Calculated properties

Within optB88-vdW, substitutional Ag on the Mg site (Ag(Mg)) (next to 4 Mg and 12 Zn) in Zn8IrMg3 [P3m1] (1 out of 9) is found to have a density of states within about 0.4 eV of the Fermi level of 0.245 states/eV per atom.